Computed values

| Crystal | Symmetry | Theory | Result |
|---|---|---|---|
| ZnVO3 | Pnma, orthorhombic | r2SCAN+U | unsigned quadrupole coupling constant (QCC) of V 1.95 MHz; highest ν_NQR(V) 0.402 MHz |
| alunite (KAl3(SO4)2(OH)6) | - | r²SCAN | incompressibility 64 GPa |
| C9H14N4O3 | Pc, monoclinic | r2SCAN+rVV10 shifted to the HSE06 gap | energy at which direct absorption first reaches 1 per micrometre 4.96 eV; calculated offset of the absorption onset above the band gap 0.35 eV; energy at which direct absorption first reaches 10 per micrometre 5.02 eV; direct absorption coefficient at 589 nm 0.00 per μm; limiting efficiency of a 0.5-micrometre-thick solar cell based on the direct absorption spectrum 0.0 % |
| BaZnGa3 | I4mm, tetragonal | r²SCAN | formation energy from the elements -0.45 eV/atom |